First-principles data

| Formula | Space group | Method | Result |
|---|---|---|---|
| BaSr(CO3)2 | C2/c | r2SCAN | average on-site force constant of Ba 95 N/m; average on-site force constant of Sr 120 N/m; average on-site force constant of C 888 N/m; average on-site force constant of O 375 N/m |
| ZrCuSiAs-type ZnLaAsO | - | r2SCAN | average on-site force constant of La 172 N/m; average on-site force constant of Zn 73 N/m; average on-site force constant of As 111 N/m; average on-site force constant of O 133 N/m |